formula  space group  case  theory  remark  result
Mn3Co8Si5  Pm-3m, #221  v_Co× center, simulation box of 32 atoms  r²SCAN  -  electronic density of states near the Fermi level (within about 0.4 eV) 0.312 states/eV per atom; spin polarization near E_F 53.52 %; total magnetization of the cell 31.06 μB; max. atomic spin moment m_s 3.333 μB
Ta2WMoS8  P3m1, #156  Cl_S center (site 6 of 8), sublattice concentration 1/32  r2SCAN+rVV10  doubtful: the cells may differ in a second way, such as a distortion that only some of them made, so their differences needn't come from the stated change  electronic density of states near the Fermi level (within about 0.4 eV) 0.344 states/eV per atom
La2Ru2GeSi  P4mm, #99  Ru_i× center, simulation box of 24 atoms  HSE06  -  electronic density of states near the Fermi level (within about 0.4 eV) 0.480 states/eV per atom
TaPt9Ga2  P4/mmm, #123  v_Ga× center, simulation box of 24 atoms  r2SCAN+SOC  -  electronic density of states near the Fermi level (within about 0.4 eV) 0.552 states/eV per atom
Zr2Nb3Fe  R-3m, #166  Sc_Nb center, 8.33% Sc-doped  r²SCAN  -  electronic density of states near the Fermi level (within about 0.4 eV) 0.854 states/eV per atom
PdCu4Sb  F-43m, #216  N_i× center, simulation box of 24 atoms  HSE06  -  electronic density of states near the Fermi level (within about 0.4 eV) 0.237 states/eV per atom
Ni3Si  I4/mmm  -  r²SCAN  -  electronic density of states near the Fermi level (within about 0.4 eV) 0.918 states/eV per atom
CaPd2Sb  Pnma  La substituting for Ca, 1 in 8  PBEsol  -  electronic density of states near the Fermi level (within about 0.4 eV) 0.328 states/eV per atom
Hf3Ti2Pt3  P63/mcm, #193  B_i× center, simulation box of 32 atoms  v2-sregTM  -  electronic density of states near the Fermi level (within about 0.4 eV) 0.912 states/eV per atom
Rh3CuAl4  Pmmm, #47  -  HSE06  -  electronic density of states near the Fermi level (within about 0.4 eV) 0.292 states/eV per atom
Pt5GaBi  P4/mmm, #123  Ag_Bi center, sublattice concentration 1/4  HSE06  -  electronic density of states near the Fermi level (within about 0.4 eV) 0.376 states/eV per atom
Hf3Pd3BiSb2  P-62m  -  PBEsol  -  electronic density of states near the Fermi level (within about 0.4 eV) 0.600 states/eV per atom
PtZn7  Fm-3m, #225  Pd_Pt center, 25% Pd-doped  HSE06  -  electronic density of states near the Fermi level (within about 0.4 eV) 0.201 states/eV per atom
NiAs-type TiS  -  Br_S center, sublattice concentration 1/18  vdW-DF3-opt2  -  electronic density of states near the Fermi level (within about 0.4 eV) 0.670 states/eV per atom
Fe2PtNi  I4/mmm, #139  -  r2SCAN+rVV10  -  electronic density of states near the Fermi level (within about 0.4 eV) 0.592 states/eV per atom; spin polarization near E_F -57.99 %; max. atomic spin moment m_s 3.130 μB
Ni2InTe  Pbcm, #57  -  HSE06  -  electronic density of states near the Fermi level (within about 0.4 eV) 0.430 states/eV per atom
VO  P4/nmm, #129  -  vdW-DF-cx  -  electronic density of states near the Fermi level (within about 0.4 eV) 0.758 states/eV per atom
Zr3Pd12In  P4/mmm, #123  v_Zr× center (site 2 of 2), simulation box of 32 atoms  PBEsol  -  electronic density of states near the Fermi level (within about 0.4 eV) 0.563 states/eV per atom
FeAl  Pm-3m  Mo substituting for Al, 1 in 16  r²SCAN  doubtful  electronic density of states near the Fermi level (within about 0.4 eV) 0.732 states/eV per atom; spin polarization near E_F -35.27 %; total magnetization of the cell 6.707 μB; max. atomic spin moment m_s 1.745 μB
Ti6Ga2N  P4/mmm, #123  -  HSE06  -  electronic density of states near the Fermi level (within about 0.4 eV) 0.725 states/eV per atom
Y5PtSe4  Fmmm, #69  Te_Se center (site 1 of 2), sublattice concentration 1/12  r²SCAN  -  electronic density of states near the Fermi level (within about 0.4 eV) 0.529 states/eV per atom
alpha-Cu3V2O8  P-1  Ru substituting for V, 1 in 4  PBEsol  doubtful: the moment doesn't fit the electron count, so bands are partly filled on this k-mesh  electronic density of states near the Fermi level (within about 0.4 eV) 0.403 states/eV per atom; spin polarization near E_F -4.66 %; total magnetization of the cell 0.877 μB; max. atomic spin moment m_s 0.494 μB
Y4CuSn8  Pmm2, #25  Hf_Y center (site 3 of 4), sublattice concentration 1/8  r2SCAN+D3(BJ)  -  electronic density of states near the Fermi level (within about 0.4 eV) 0.327 states/eV per atom
Hf3S2SeTe3  Cm, #8  -  MS0  -  electronic density of states near the Fermi level (within about 0.4 eV) 0.155 states/eV per atom
MgSc3S  Pm-3m, #221  Fe_Mg center, sublattice concentration 1/8  r²SCAN  doubtful  electronic density of states near the Fermi level (within about 0.4 eV) 0.744 states/eV per atom
AuClF  C2/c  -  vdW-DF3-opt2  -  electronic density of states near the Fermi level (within about 0.4 eV) 0.434 states/eV per atom; mixing energy relative to AuF2 and AuCl2 in the Cmce structure -4.755 meV per atom
Ti3Te5  P-1, #2  -  r2SCAN+SOC  -  electronic density of states near the Fermi level (within about 0.4 eV) 0.682 states/eV per atom
HfIr3B4  P63/m, #176  Hf_Ir× center, simulation box of 32 atoms  r2SCAN+D3(BJ)  -  electronic density of states near the Fermi level (within about 0.4 eV) 0.252 states/eV per atom
SrPd2Bi2  P-1, #2  v_Sr× center, simulation box of 30 atoms  r²SCAN  -  electronic density of states near the Fermi level (within about 0.4 eV) 0.474 states/eV per atom
Hf2Nb2TiC5  R3m, #160  Ag_Ti center, sublattice concentration 1/4  vdW-DF2  -  electronic density of states near the Fermi level (within about 0.4 eV) 0.350 states/eV per atom
Hf3TiN  Pm-3m, #221  -  AM05  -  electronic density of states near the Fermi level (within about 0.4 eV) 0.896 states/eV per atom
MgHfPd2  P63/mmc, #194  -  optB86b-vdW  -  electronic density of states near the Fermi level (within about 0.4 eV) 0.591 states/eV per atom